First-principles data

1. α-cristobalite SiO₂ (101) with silanol number αOH = 4.9 nm⁻² (single silanols), C atom (in CH3AlClO3; bonded to 2 H, O and Al) of the adsorbed product of the step O-AlMeCl* + O3 → O-AlCl(CH2-OOOH)* (earlier: AlMe2Cl monomer binds at O-H and loses Me as CH4), coverage 0.61 per nm²: HSE06 ΔSCF on r²SCAN+rVV10 geometries (remark: its lab check passed, but had no case like this; the product may have lower forms) core-level C 1s binding energy (from the vacuum level of the adsorbate-free surface, calibrated to one measured line) 291.13 eV
2. hydroxylated m-HfO₂(001) at a bridging OH coverage of 7.6 nm⁻², C atom (bonded to H, O and 2 C) of intact adsorbed iPrOH, coverage 0.95 per nm²: PBEsol ΔSCF on r²SCAN+rVV10 geometries (remark: its lab check passed, but had no case like this) core-level C 1s binding energy (from the vacuum level of the adsorbate-free surface, calibrated to one measured line) 292.05 eV